r2SCAN+rVV10 gives Rb₃KCu₂P₂ in Pm, no. 6 a me*[010] of 0.27 m₀, an electron effective mass me* at 6° from a of 0.62 m₀ and an electron mass 6° off the ab-plane normal of 0.71 m₀.

r2SCAN predicts that AlB2-type CrB₂ in P6/mmm, no. 191 has an interband imaginary permittivity ε″ at 3 eV of 12 and an interband imaginary permittivity ε″ at 5 eV of 8.5.

r2SCAN gives Rb₂KIrF₆ in C2/m, no. 12 a V/N of 17.8 Å³ per atom.

r2SCAN+rVV10 gives La₂PtSe in R3̄m, no. 166 an interband imaginary permittivity ε″ at 0.5 eV of 48, an interband imaginary permittivity ε″ at 0.75 eV of 28, an interband imaginary permittivity ε″ at 1 eV of 17, an interband imaginary permittivity ε″ at 1.25 eV of 8.4, an interband imaginary permittivity ε″ at 1.5 eV of 9.8 and an interband imaginary permittivity ε″ at 2 eV of 3.2.